First-principles data

- amorphous InGaZnO4 of low density (4.75 g/cm³), In atom (bonded to 5 O; 2.56 Å from the defect) at interstitial H (charge +1; as a hydroxyl; nearest metals In at 2.6 Å, In at 2.6 Å, In at 3.0 Å, Ga at 3.0 Å and Zn at 3.3 Å): DFT-r2SCAN (remark: not checked against measurements; a learned potential made the glass; without the cell's charged background, about 0.2 eV higher per unit of positive charge; with the core hole its sign may differ) initial-state In 1s binding-energy shift (relative to its element's mean in the defect-free film) 0.16 eV, initial-state In 1s binding-energy shift (relative to the same atom without the defect) 0.14 eV